* As2OS2 in No. 1, two-dimensional crystal, 1 layer: r2SCAN+rVV10 electron effective mass m* 0.70 mₑ
* SnAt2 in No. 186: N12-SX electron effective mass m* 0.20 mₑ
* CaZnSiGeN4 in No. 82: PBEsol electron effective mass m* 0.27 mₑ
* ZrCuGaSe3 in No. 63: r2SCAN (remark: doubtful) electron effective mass m* 0.54 mₑ
* RhPoBr in C2/m: BEEF-vdW electron effective mass m* 0.39 mₑ
* LiNbFeSn in No. 216: PBEsol electron effective mass m* 0.41 mₑ
* SrCdAsI in R-3m, sheet, 1 layer: r2SCAN+D4 electron effective mass m* 0.10 mₑ
* PbGeI4 in No. 12, two-dimensional crystal, 3 layers: HSE06 electron effective mass m* 0.24 mₑ